DFT results

mBJ run on AsCuO4Tl2 (P21, No. 4), F_O (site 1 of 4), 12.5% F doping finished: calculated widest band gap in the vicinity of the Fermi level = 2.212 eV, calculated HOMO-LUMO gap = 0.000 eV
GW (G0W0@r2SCAN) run on BaN3W (C2/m, No. 12), P_N (next to 1 N), 1 out of 18 finished: calculated widest band gap in the vicinity of the Fermi level = 1.899 eV, calculated HOMO-LUMO gap = 1.899 eV
optB88-vdW run on stannite-type Cu2GeS4Zn, Ga_Ge, 1 out of 5 finished: calculated widest band gap in the vicinity of the Fermi level = 0.717 eV, calculated HOMO-LUMO gap = 0.000 eV [expt.: undoped Cu2GeS4Zn (stannite, I-42m): band gap 2.25 eV (300 K, direct)]
HSE06 run on Al2As5Ga3 (Cm, No. 8), Sn_As (site 1 of 5), 1 out of 15 finished: calculated widest band gap in the vicinity of the Fermi level = 0.946 eV, calculated HOMO-LUMO gap = 0.000 eV [expt.: Al0.40Ga0.60As (alloy, F-43m): band gap 1.92 eV (film, 296 K, band-edge photoluminescence peak energy, composition by AES)]